First-principles data

r²SCAN predicts that indium interstitial near the heterointerface of an amorphous HfO2 film on amorphous InGaZn4O7 (2.7 Å into the amorphous HfO2 from interface 1, bonded to 5 O at charge +3, bonded to 2 Hf + 3 O at charge +1, Fermi level at the VBM of amorphous InGaZn4O7, against tetragonal In) (remark: one site in one model; not converged with the cell's size; not checked against measurements) has an E_form(q = +3) of -6.06 eV and an E_form(q = +2) of -2.44 eV.
RPBE//rev-vdW-DF2 gives Al(iPr-amd)Cl adsorbed on Al-terminated Ni2Al3(10-11) (iPr-amd: N,N'-diisopropylacetamidinate) (remark: the same calculation in rev-vdW-DF2 missed its lab check) a formation energy w.r.t. Al(s) + CH4(g) + NH3(g) + HCl(g) + H2(g) of 6.28 eV.